Calculated properties

Compound  Symmetry  Case  Method  Result
Se4Ti3  C2/m, no. 12  -0.75% [001] uniaxial strain  PBEsol  lattice parameter a 13.43 Å; length of lattice vector b 3.472 Å; c lattice constant 6.334 Å; ρ_calc 5.818 g/cm^3; mean NN distance 2.536 Å; minimum first-shell coordination distance d_min of Ti 2.515 Å
Mg2S4SeZn3  Imm2, no. 44  -  HSE06  lattice parameter a 3.921 Å; length of lattice vector b 3.932 Å; c lattice constant 27.88 Å; ρ_calc 3.492 g/cm^3; mean NN distance 2.385 Å